BiSb$_3$Se$_6$ (space group No. 11) / r2SCAN+rVV10 / average volume per atom: 28.4 Å³ per atom
Ca$_4$Au$_5$Ge$_3$ (space group No. 8) / r2SCAN, for the best-conducting or the mean polarisation (remark: above a zero of ε1 at 0.74 eV that is too damped to count) / lowest plasmon resonance energy (max-conductivity or avg. polarization): 12.52 eV
UZr5C6 (space group C2/m) / r2SCAN / net spin moment: 0.00 μB/atom
joséite-A (Bi$_4$TeS$_2$) / r2SCAN+rVV10 / average volume per atom: 30.3 Å³ per atom
MgNi$_4$Zn$_8$ (space group No. 139) / r2SCAN / formation enthalpy: -0.21 eV per atom
Bi2Ge2S5 (space group P-3m1) / HSE06, on the structure from r2SCAN+rVV10 / ε$_∞$ (HSE06): 15.13
TlTaTeO$_6$ (space group No. 149) / HSE06 / average volume per atom: 17.1 Å³ per atom
YMn4Ga4Al4 (space group I4/mmm) / r2SCAN / average volume per atom: 15.7 Å³ per atom